Calculated properties

When CC(O)CHCO adsorbed on Ru(10-11) is calculated with rev-vdW-DF2, the shortest interfacial C–Ru bond, adsorbate C to surface Ru is 2.00 angstrom, the shortest interfacial O–Ru bond, adsorbate O to surface Ru is 2.11 angstrom, the d_max(C-C) within the adsorbate is 1.45 angstrom, the maximum C-O bond length within the adsorbate is 1.35 angstrom and the intra-adsorbate C–H bond length is 1.09 angstrom.